Simulation summary

* amorphous InGaZnO4, In atom (bonded to 5 O; 2.64 Å from the defect) at an O vacancy (charge 0; the missing O was bonded to 3 In and 1 Zn; nearest metals In at 1.7 Å, Zn at 1.7 Å, In at 2.3 Å, In at 2.6 Å and Ga at 3.6 Å): HSE06 on r²SCAN geometries (remark: such values missed their lab check, which had only other elements; a learned potential made the glass) ¹¹⁵In quadrupole coupling C_Q (eQV_zz/h) 297 MHz